compound & space group & case & method & work function [eV] \\
\hline
NbRh₃ (311) surface & #221 & 7.0 Å film & r²SCAN & 4.27 \\